Simulation summary

Cs₂YAgCl₆ [P4/mmm], P4/mmm site ordering, fraction of unlike pairs = 33%; PET-OMat-S+D3(BJ) (machine-learned potential); mean atomic volume 31.7 Å³ per atom